We ran r²SCAN on La₄Pd₂Zn₂BC (space group I4/mmm) (+2.4% [100] uniaxial strain, lateral dimensions fixed) and found that its lowest ω_opt(Γ) (< 0 if imaginary) is 15.28 cm-1.

We ran r²SCAN on HfZr₅Rh₄Cu₂ (space group I4mm) (ε_biax = +4.5% in the (110) plane) and found that its lowest ω_opt(Γ) (< 0 if imaginary) is 34.59 cm-1.